{"formula": "MoPt3Al2", "sg": "P4/mmm", "xc": "PBEsol", "DOS within ~0.2 eV of E_F [states/eV per atom]": 0.502, "Hill-averaged shear modulus G_H [GPa]": 89.26, "isotropic Young's modulus in the Voigt–Reuss–Hill (VRH) scheme [GPa]": 237.9, "elastic stiffness c11 [GPa]": 395.8, "elastic stiffness c12 [GPa]": 109.2, "elastic stiffness c13 [GPa]": 200.4}
{"formula": "BaEu4La", "sg": "P4/mmm", "xc": "HSE06", "calculated bandgap [eV]": 0.00}
{"formula": "Li7TaO6", "sg": "R3", "case": "-1.5% (11-20) biaxial strain", "xc": "r2SCAN", "lattice constant c [Å]": 14.36, "density [g cm⁻³]": 4.298, "average nearest-neighbor distance [Å]": 1.900, "shortest center-to-vertex distance in the O coordination polyhedron [Å]": 1.836, "first-shell O bond distance (max.) [Å]": 2.089, "out-of-plane strain normal to (11-20) [%]": 1.246}
{"formula": "TaRu2Al", "sg": "I-4m2", "xc": "MACE-MPA-0 (machine-learned potential)", "remark": "doubtful: the cell is unstable against strain in DFT", "elastic stiffness c11 [GPa]": 200.6, "elastic stiffness c12 [GPa]": 293.0, "elastic stiffness c13 [GPa]": 178.9, "elastic stiffness c33 [GPa]": 325.6, "elastic stiffness c44 [GPa]": 40.08}